First-principles data

According to LAK on r2SCAN geometries, an O atom (bonded to 2 Ga and 1 Zn; 2.80 Å from the defect) at interstitial H (charge -1; as a hydroxyl; nearest metals Zn at 2.4 Å, Ga at 2.4 Å, Ga at 2.8 Å, Ga at 3.4 Å and Ga at 3.6 Å) in amorphous InGaZnO4 (cooled at 270 K/ps) (remark: such values missed their lab check; a learned potential made the glass; metals trap two of the electrons, and in HSE06 such forms are almost never as stable as charge +1; includes a lasting rearrangement of the glass) has a quadrupole coupling C_Q of ¹⁷O of 4.56 MHz.

At the LAK on r2SCAN geometries level, an O atom (bonded to 2 In, 1 Ga and 1 Zn; 3.63 Å from the defect) at interstitial H (charge -1; as a hydroxyl; nearest metals Ga at 2.4 Å, In at 2.6 Å, Zn at 2.7 Å, In at 2.7 Å and In at 2.9 Å) in amorphous In-Ga-Zn oxide (In:Ga:Zn = 3:1:2) (remark: such values missed their lab check; a learned potential made the glass; metals trap two of the electrons, and in HSE06 such forms are almost never as stable as charge +1; includes a lasting rearrangement of the glass) shows a quadrupole coupling C_Q of ¹⁷O of -1.95 MHz.